Calculated properties

formula & case & method & remark & result \\
\hline
CHOH adsorbed on Si-terminated tetragonal MoSi2(112) & - & r²SCAN+rVV10//rev-vdW-DF2 & the same calculation in rev-vdW-DF2 missed its lab check; the surface itself rearranges & E$_{form}$ (ref. CH$_{4}$(g), H$_{2}$O(g), H$_{2}$(g)) 1.46 eV \\
amorphous InGaZnO$_{4}$ containing one interstitial O$_{2}$ molecule & site: beside a void, form at q = 0: triplet O$_{2}$, metal bonds: none on either O, E$_{C}$ − E$_{F}$ = 0 eV, reference: O$_{2}$(g) & HISS & a learned potential made the glass; not checked against measurements, and a related check on crystals missed; without dispersion; one site in one model; includes a lasting rearrangement of the glass & E$_{form}$, charge state -1 -0.67 eV; E$_{form}$, charge state -2 -1.48 eV \\
CH$_{3}$CH(O)CH$_{2}$NC on Ni-terminated δ-Ni$_{2}$Si(100), indexed with b < a < c & - & RPBE//rev-vdW-DF2 & the same calculation in rev-vdW-DF2 missed its lab check & formation energy ΔE$_{f}$ with respect to gaseous CH$_{4}$, NH$_{3}$, H$_{2}$O and H$_{2}$ 5.77 eV \\
CH$_{3}$CNCH$_{3}$ adspecies on the Al termination of CuAl$_{2}$(001) (theta phase) & - & optB88-vdW//rev-vdW-DF2 & the same calculation in rev-vdW-DF2 missed its lab check & E$_{form}$ (ref. CH$_{4}$(g), NH$_{3}$(g), H$_{2}$(g)) 2.02 eV \\
SiClOC(CH3)(CHC(CH3)(O)) adsorbed on Ni/Si-terminated NiSi(010) (axes b < a < c) & - & rev-vdW-DF2 & this method missed its lab check & formation energy relative to CH$_{4}$(g), H$_{2}$O(g), SiH$_{4}$(g), HCl(g) and H$_{2}$(g) 0.91 eV \\
interstitial O in amorphous In2O3 & mean over sites, Fermi level at the conduction band minimum, against ½O2 & HISS & a learned potential made the glass; not checked against measurements, and a related check on crystals missed & E$_{form}$, charge state 0 0.74 eV; E$_{form}$, charge state -2 -1.00 eV \\
CH3C(C)CCH3 adsorbed on Ru(0001) & - & rev-vdW-DF2 & this method missed its lab check & E$_{f}$ (vs. CH$_{4}$(g), H$_{2}$(g)) 3.42 eV \\
adsorbed CH$_{2}$C(O)CHC(CH$_{2}$)O on the Si-terminated (011) facet of PtSi (axes chosen so that b < a < c) & - & r²SCAN+rVV10//rev-vdW-DF2 & the same calculation in rev-vdW-DF2 missed its lab check & E$_{form}$ (ref. CH$_{4}$(g), H$_{2}$O(g), H$_{2}$(g)) 4.05 eV \\